Computed values

Q: What does LDA give for a neutral Rh vacancy (next to 2 Pd, 8 Rh and 2 Ru) in RuRh6Pd (P4/mmm) (32-atom cell, from the pure elements) (remark: doubtful: it includes the strain energy of another functional's geometry)?
A: The E_form is 2.4 eV.

Task: estimate the mBEEF result for a neutral W-on-Mo antisite (next to 8 W) in Mo₅W₂ (I4/mmm) (in the tungsten-rich limit, using a cell of 35 atoms) (remark: doubtful: it includes the strain energy of another functional's geometry).
Answer: E_form 0.0 eV

Q: What does HSE06 give for a neutral Pd vacancy defect in FePdCl₄ (I4̄) (24-atom supercell, referenced to the pure elements) (remark: doubtful: it includes the strain energy of another functional's geometry)?
A: The E_form is 1.3 eV.

Task: estimate the mBEEF result for a neutral In-on-Cu antisite in In₄CuCa (P2₁/m) (24-atom supercell, referenced to the pure elements) (remark: doubtful: it includes the strain energy of another functional's geometry).
Answer: E_form 1.2 eV

Task: estimate the MACE-MPA-0 (machine-learned potential) result for a neutral Ni vacancy (12-fold site) in SrNi6P2 (P4/mmm) (36-atom cell, from the pure elements).
Answer: E_form 0.9 eV

Q: What does optPBE-vdW give for a neutral Ni vacancy (next to 5 Co, 1 Ir and 6 Ni) in IrCo3Ni4 (C2/m) (32-atom cell, from the pure elements) (remark: doubtful: it includes the strain energy of another functional's geometry)?
A: The E_form is 1.3 eV.

Q: What does rVV10 give for a neutral Zr interstitial in HfZrTaS6 (P312) (27-atom cell, from the pure elements)?
A: The E_form is -1.8 eV.

Q: What does PET-MAD-S 1.6 (machine-learned potential) give for a neutral Cu interstitial in SrCaPb2Te4 (P2/m) (32-atom cell, from the pure elements)?
A: The E_form is 1.4 eV.

Task: estimate the r²SCAN+D4 result for a neutral Zn vacancy defect (site 2 of 4) in Zn₄Cd₂S₃Se₃ (Pm) (24-atom supercell, referenced to the pure elements).
Answer: E_form 4.0 eV

Q: What does HSE06 give for a neutral interstitial Cu atom in Ga₃P₂As (Cc) (36-atom supercell, referenced to the pure elements) (remark: doubtful: it includes the strain energy of another functional's geometry)?
A: The E_form is 2.4 eV.

Task: estimate the r2SCAN result for a neutral W vacancy defect (site 2 of 2) in W₂InCuO₈ (P2) (24-atom supercell, referenced to the pure elements).
Answer: E_form 12.7 eV

Task: estimate the LDA result for a neutral Al vacancy defect (next to 6 Al and 8 Ni) in Al₆Ni₅Pt (Pmmm) (24-atom supercell, referenced to the pure elements) (remark: doubtful: it includes the strain energy of another functional's geometry).
Answer: E_form 3.2 eV

Q: What does PET-OMat-S+D3(BJ) (machine-learned potential) give for a neutral Se vacancy defect (site 5 of 6) in Sn₄ZrS₄Se₆ (P3m1) (45-atom supercell, referenced to the pure elements)?
A: The E_form is 2.7 eV.

Task: estimate the LDA result for a neutral As vacancy defect (site 2 of 2) in seligmannite PbCuAsS₃ (24-atom supercell, referenced to the pure elements) (remark: doubtful: it includes the strain energy of another functional's geometry).
Answer: E_form 2.6 eV

Q: What does PBEsol give for a neutral Zn vacancy defect (next to 1 Pt and 2 Zn) in Zn₃PtY₂ (Pmm2) (24-atom supercell, referenced to the pure elements)?
A: The E_form is 1.6 eV.

Q: What does MACE-MPA-0 (machine-learned potential) give for a neutral O interstitial in Ir4Zn3Si (I4/mmm) (32-atom cell, from the pure elements)?
A: The E_form is 1.4 eV.

Q: What does MACE-MPA-0 (machine-learned potential) give for a neutral Zr-on-Ni antisite in ZrNi2Cu (I4/mmm) (32-atom cell, from the pure elements)?
A: The E_form is 1.7 eV.

Q: What does PBEsol give for a neutral Ti-on-Al antisite (next to 8 Al and 4 Nb) in Al₁₀Nb₃Ti₃ (Cmmm) (32-atom supercell, referenced to the pure elements)?
A: The E_form is 0.1 eV.

Task: estimate the vdW-DF-C09 result for a neutral Sb vacancy defect (site 3 of 3) in Rh₃MnLa₂Sb₄ (P4̄m2) (30-atom supercell, referenced to the pure elements) (remark: doubtful: it includes the strain energy of another functional's geometry).
Answer: E_form 2.2 eV

Task: estimate the PET-OMAD-S (machine-learned potential) result for a neutral Si self-interstitial in Cu₂TiZrSi₄ (P4mm) (32-atom supercell, referenced to the pure elements).
Answer: E_form 1.3 eV

Q: What does optB88-vdW give for a neutral interstitial Li atom in ZnFrAs (P6₃/mmc) (24-atom supercell, referenced to the pure elements) (remark: doubtful: it includes the strain energy of another functional's geometry)?
A: The E_form is 1.2 eV.

Task: estimate the HSE06 result for a neutral Sr-on-In antisite (14-fold site) in SrIn5 (P6/mmm) (36-atom cell, Sr-rich) (remark: doubtful: it includes the strain energy of another functional's geometry).
Answer: E_form -1.4 eV

Task: estimate the PBEsol result for a neutral As-on-Zn antisite in HfZnLaAs₃ (P2₁/m) (24-atom supercell, referenced to the pure elements).
Answer: E_form 1.8 eV

Task: estimate the HSE06 result for a neutral Sn-on-Sb antisite in Au5Sn2Sb2 (C2/m) (27-atom cell, from the pure elements) (remark: doubtful: it includes the strain energy of another functional's geometry).
Answer: E_form -0.3 eV

Task: estimate the PBEsol result for a neutral Si vacancy (site 3 of 3) in Ca2Ni3ZnSi4 (P-4m2) (30-atom cell, from the pure elements).
Answer: E_form 2.1 eV

Task: estimate the PBEsol result for a neutral Co vacancy defect in CoTaSi (Pnma) (24-atom supercell, referenced to the pure elements).
Answer: E_form 2.5 eV

Task: estimate the r²SCAN+rVV10 result for a neutral interstitial H atom in GaZn₅Mn₂ (Pbam) (32-atom supercell, referenced to the pure elements).
Answer: E_form 0.6 eV

Task: estimate the MACE-MPA-0+D3(BJ) (machine-learned potential) result for a neutral Ga-on-P antisite (site 3 of 4) in Ga₃InP₂As₂ (R3m) (48-atom supercell, referenced to the pure elements).
Answer: E_form 1.4 eV

Task: estimate the r²SCAN+rVV10 result for a neutral Mn vacancy (next to 2 Co, 4 Ni and 6 Pd) in Mn2CoPd2Ni3 (Pmm2) (32-atom cell, from the pure elements) (remark: doubtful: it includes the strain energy of another functional's geometry).
Answer: E_form 2.6 eV

Task: estimate the r²SCAN+rVV10 result for a neutral Mn-on-Ge antisite in a sheet of Mn₂GeI₆ (36-atom supercell, referenced to the pure elements) (remark: not the ground state; doubtful: it includes the strain energy of another functional's geometry).
Answer: E_form -1.6 eV

Q: What does r2SCAN give for a neutral Sb vacancy (4-fold site) in CePdSb2 (P4/nmm) (32-atom cell, from the pure elements)?
A: The E_form is 2.2 eV.

Q: What does r²SCAN+D3(BJ) give for a neutral Pt-on-S antisite (next to 3 Sn) in Sn3PtS8 (R-3m) (24-atom cell, from the pure elements)?
A: The E_form is 1.6 eV.